[r2SCAN+rVV10] clean Mo(110), band of the C-H stretch of CH3 bonded to three Mo (the 3rd highest in wavenumber of 3 such; one mode per cell) at the reacting site after the step InMe3 → InMe2* + Me*, in-plane cell area of 1.1 nm² (remark: not checked against measurements; the product may have lower forms): infrared intensity per cell for polarization perpendicular to the surface = 1.0 km/mol
[r2SCAN+rVV10] amorphous InGaZnO4 with 6.9 OH per nm², band of the bend of OH bonded to Ga and In (the higher in wavenumber of 2 such; one mode per cell) at the reacting site before the step O-GaMe2* + H2O → O-GaMe(OH)* + CH4 (earlier: GaMe3 binds at O-H and loses Me as CH4), 1.2 nm² cell (remark: not checked against measurements; one small patch, and a learned potential made the glass): infrared intensity per cell for polarization perpendicular to the surface = 11 km/mol
[PBEsol] β-Si3N4(0001) surface terminated with 6.0 NH2 and 6.0 NH per nm², band of the antisymmetric C-H stretch of CH3 bonded to C (4 modes per cell) at the reacting site before the step N-Hf(NH2)(NEtMe)2* + NH3 → N-Hf(NH2)2(NEtMe)* + HNEtMe (earlier: Hf(NEtMe)4 binds at N-H and loses NEtMe as HNEtMe, then NH3 replaces the grafted group's NEtMe with NH2, releasing HNEtMe), in-plane cell area of 1.5 nm² (remark: not checked against measurements; rough, from few k-points): IIR per cell (in-plane, x + y) = 83 km/mol
[PBEsol] H-terminated Si(100)-(2×1) (one H per dimer atom), band of the antisymmetric C-H stretch of CH2 bonded to two C (mixed with the antisymmetric C-H stretch of CH2 bonded to C and Si; one mode per cell) at the reacting site after the step Si-H* + Si(nPr)(OMe)3 → Si-Si(nPr)(OMe)2* + MeOH, in-plane cell area of 1.2 nm² (remark: not checked against measurements; the product may have lower forms): infrared intensity per cell for polarization perpendicular to the surface = 0.9 km/mol